Calculated properties

At the r2SCAN meta-GGA level, PbIn2S4(001) surface (Pnma, No. 62) (outermost layer S, subsurface PbS) shows a shift of the outer S atoms toward the vacuum, relative to the slab midplane of 0.04 Å.
At the r2SCAN+U level, La2MoO5(101) surface (I4/m, No. 87) (outermost layer O, subsurface LaO) shows a shift of the outer O atoms toward the vacuum, relative to the slab midplane of -0.08 Å.